Calculated properties

formula; space group; functional; result
orthorhombic ZnLaRbS3; Cmcm; r²SCAN+rVV10; "hole effective mass along a 0.77 m_0; hole effective mass along the b axis 5.4 m_0; effective mass of holes in the c direction 20 m_0"
monoclinic Bi2Sn4In5; C2/m; DFT-r2SCAN; "absorptive part of the interband relative permittivity at 3 eV 6.4; absorptive part of the interband relative permittivity at 5 eV 2.1"
monoclinic VPbI4; C2/m; r²SCAN+U+rVV10; volume magnetization μ_0M 0.15 T
monoclinic Sn2La8Si; C2/m; DFT-r2SCAN; "La 5d contribution to N(E_F) in states per eV per La atom 1.09; La 4f contribution to N(E_F) in states per eV per La atom 0.12; Sn 5s contribution to N(E_F) in states per eV per Sn atom 0.023; Sn 5p contribution to N(E_F) in states per eV per Sn atom 0.18; Si 3p contribution to N(E_F) in states per eV per Si atom 0.21"